First-principles data

With r2SCAN+rVV10, we obtain for CsCuCdSe2 [I-4m2] a magnetic moment per atom of 0.00 μB/atom.

Calculations on TiMoB2 [Amm2] with r2SCAN yield a magnetic moment per atom of 0.00 μB/atom.